Computed values

a free-standing (0001) film of 6 cation layers cut from wurtzite (P63mc) GaN, 2×2 cell, with 2 × (NH2⁻ added on the positive face and H⁺ added on the negative face) per 35 Å² cell; r2SCAN+rVV10 (remark: not checked against measurements; unsure, as the film's gap is nearly or fully closed in r2SCAN+rVV10; sensitive to the arrangement of H); vacuum level of the positively polarized surface relative to the negatively polarized surface: -3.38 eV
a free-standing (111) film of 5 cation layers cut from polar orthorhombic (Pca21) ZrO2, polar axis c, at -1.5% biaxial strain, bare; LDA on r2SCAN+rVV10 geometries (remark: not checked against measurements; it may have no barrier to the lower form; only metastable); vacuum level of the positively polarized surface relative to the negatively polarized surface: -1.81 eV
a free-standing (101) film of 4 cation layers cut from polar orthorhombic (Pca21) Hf0.5Zr0.5O2, polar axis c, Hf and Zr in alternate planes, with 1 × (OH⁻ added on the positive face and H⁺ added on the negative face) per 37 Å² cell; r2SCAN+rVV10 (remark: not checked against measurements; sensitive to the arrangement of H); vacuum level of the positively polarized surface relative to the negatively polarized surface: -0.17 eV
vacuum-separated HfO2 (111) slab containing 4 cation planes and constructed from the non-centrosymmetric orthorhombic structure (space group Pca2_1), polar axis ∥ c, H2O adsorbed on both sides (4 per side per 45 Å² cell), the positive side losing 1 H⁺ per cell to the negative side; LDA on r2SCAN+rVV10 geometries (remark: not checked against measurements; some molecules are loosely bound and turn easily; sensitive to the arrangement of H); vacuum level of the positively polarized surface relative to the negatively polarized surface: 0.79 eV
isolated ZnO(0001) slab of 6 cation planes built from the P6_3mc wurtzite phase, 3 each of F⁻ and H⁺ adsorbed on the positive and negative surfaces, respectively, per 2×2 cell of 36 Å²; r2SCAN on r2SCAN+rVV10 geometries (remark: not checked against measurements; unsure, as the film's gap is nearly or fully closed in r2SCAN+rVV10; sensitive to the arrangement of H); vacuum level of the positively polarized surface relative to the negatively polarized surface: 5.94 eV